DFT results

MoW2Ru9 (P-3m1)
functional: DFT-HSE06
calculated band gap: 0.00 eV